At the WC level, orthorhombic Ba<sub>2</sub>MgCdGa<sub>6</sub> in C222 (remark: doubtful: it includes the strain energy of another functional's geometry) shows a mixing enthalpy with respect to I-4m2 BaMgGa<sub>3</sub> and I-4m2 BaCdGa<sub>3</sub> of 1.790 meV per atom.